Simulation summary

PBEsol on HSE06 geometries gives the point defect Zrᵢ in baddeleyite (ZrO₂) (charge -1, spin 1/2, about C1 symmetry, nucleus: Zr with 6 O at 2.13 to 2.48 Å and 2 Zr at 2.63 to 2.67 Å, part of the defect, 2.67 Å from the atom with the most spin) (remark: hardly checked against measurements for such a metal; much of the isotropic part may be the PAW potential's error; the isotropic part is numerically unsure by about 3 MHz; the orbital term is left out, and may be large; the isotropic part lacks core polarization) an isotropic ⁹¹Zr hyperfine coupling a of -33.6 MHz.